{"formula": "tetragonal Pb2 Pd1", "sg": "I4/mcm, #140", "case": "(101) surface, film thickness 4.5 Å", "xc": "r2SCAN+SOC", "remark": "doubtful", "density of states within about 0.2 eV of the Fermi level [states/eV per atom]": 0.428}
{"formula": "tetragonal Al6 Cu1 Ir1 Mo1", "sg": "I4mm, #107", "case": "(100) surface, film thickness 4.0 Å", "xc": "LDA", "density of states within about 0.2 eV of the Fermi level [states/eV per atom]": 0.601}
{"formula": "NiCu3", "sg": "R-3m", "case": "(11-20) surface, 6.2 Å film", "xc": "r2SCAN", "remark": "doubtful: the cells may be in different spin or electronic states, so their differences needn't come from the stated change", "density of states within about 0.2 eV of the Fermi level [states/eV per atom]": 0.562}
{"formula": "monoclinic Ag2 La1 Na1 Zn2", "sg": "Cm, #8", "case": "(010) surface, film thickness 9.3 Å", "xc": "PBE", "density of states within about 0.2 eV of the Fermi level [states/eV per atom]": 0.650}